the gas-phase ligand exchange Rh(CH2CHCH2)(CO)2 + AlH3 → RhH(CO)2 + AlH2(CH2CHCH2)
functional: ωB97X-D3(BJ)
d(Rh-C) for the reacting bond of reactant 1: 2.17 Å
Mayer bond order (MBO) of the reactive Rh–C bond in the first reactant: 1.51
Hirshfeld charge q_Rh in reactant 1: 0.16 e
r(Al-H) for the reacting bond of reactant 2: 1.59 Å
Al–H Mayer bond order in the second reactant (reacting bond): 0.95
Hirshfeld atomic charge q(Al) in the second reactant: 0.49 e

protonolysis reaction Rh(CH<sub>2</sub>CHCH<sub>2</sub>)<sub>3</sub> + (CH<sub>3</sub>)<sub>3</sub>CNH<sub>2</sub> → Rh((CH<sub>3</sub>)<sub>3</sub>CNH)(CH<sub>2</sub>CHCH<sub>2</sub>)<sub>2</sub> + CH<sub>3</sub>CHCH<sub>2</sub> in the gas phase
functional: ωB97X-D3(BJ)
d(Rh-C) for the reacting bond of reactant 1: 2.13 Å
Mayer bond order (MBO) of the reactive Rh–C bond in the first reactant: 1.77
Hirshfeld charge q_Rh in reactant 1: 0.39 e
r(H-N) for the reacting bond of reactant 2: 1.02 Å
H–N Mayer bond order in the second reactant (reacting bond): 0.99

intermediate formed when Rh(CH2CHCH2)3 undergoes gas-phase ligand exchange with AlCl3 to yield Rh(CH2CHCH2)2Cl and Al(CH2CHCH2)Cl2, singlet, with both the old and the new bonds
functional: ωB97X-D3(BJ)
Rh-C bond length (bond that breaks during the reaction): 2.35 Å
Mayer bond order (MBO) of the Rh–C bond cleaved during the reaction: 0.72
Al-Cl bond length (bond that breaks during the reaction): 2.23 Å
Mayer bond order (MBO) of the Al–Cl bond cleaved during the reaction: 0.72
d(Rh–Cl) for the bond formed by the reaction: 2.47 Å
MBO of the Rh–Cl bond that forms in the reaction: 0.48

gas-phase ligand exchange Rh(cod)Cp + Al(CH3)3 → Rh(CH3)(cod) + Al(CH3)2Cp, cod: 1,5-cyclooctadiene
functional: ωB97X-D3(BJ)
new Rh–C bond length in the first product: 2.03 Å
MBO of the newly formed Rh–C bond in product 1: 0.95
Rh Hirshfeld charge (first product): 0.34 e
distance between the newly bonded Al and C atoms in the second product: 2.26 Å
BO_Mayer(Al–C) of the new bond in product 2: 1.88
Hirshfeld (stockholder) charge on the second product's Al atom: 0.50 e

gaseous Rh(CNMe), name: (methyl isocyanide)rhodium
functional: ωB97X-D3(BJ)
distance from central Rh to ligand C: 1.864 Å

gas-phase ligand exchange Rh(acac)(cod) + Al(CH3)3 → Rh(CH3)(cod) + Al(acac)(CH3)2, acac: acetylacetonate, cod: 1,5-cyclooctadiene
functional: ωB97X-D3(BJ)
new Rh–C bond length in the first product: 2.03 Å
MBO of the newly formed Rh–C bond in product 1: 0.95
Rh Hirshfeld charge (first product): 0.34 e
distance between the newly bonded Al and O atoms in the second product: 1.85 Å
BO_Mayer(Al–O) of the new bond in product 2: 1.34
Hirshfeld (stockholder) charge on the second product's Al atom: 0.50 e

gas-phase protolysis RhCp(CO)2 + HI → RhI(CO)2 + CpH
functional: ωB97X-D3(BJ)
d(Rh-C) for the reacting bond of reactant 1: 2.23 Å
Mayer bond order (MBO) of the reactive Rh–C bond in the first reactant: 1.68
Hirshfeld charge q_Rh in reactant 1: 0.21 e
r(H-I) for the reacting bond of reactant 2: 1.61 Å
H–I Mayer bond order in the second reactant (reacting bond): 0.99